First-principles data

Crystal & Symmetry & Theory & Result \\
\hline
Mn3Ti3Sb2O16 & P1 & hybrid DFT (HSE06) & calculated min. direct gap 2.32 eV; calculated band-gap energy (incl. SOC) 2.22 eV \\
ThPd$_2$Si$_2$ & I4/mmm, no. 139 & DFT (r2SCAN) & ⟨V$_{Bader}$⟩(Th) 21.4 Å^3; ⟨V$_{Bader}$⟩(Pd) 18.4 Å^3; ⟨V$_{Bader}$⟩(Si) 15.6 Å^3 \\
U2Ni3CuSi4 & P-4m2 & DFT (r2SCAN) & volume 15.1 Å³ per atom \\
SrCaAs2O7 & P-1 & DFT (r2SCAN) & average electron effective mass 0.50 mₑ \\